Calculated properties

We ran PET-OMat-S (machine-learned potential) on the (100) face of orthorhombic I5 K1 Na4 (Immm) (9.2 Å film) and found that its surface energy is 0.17 J/m2.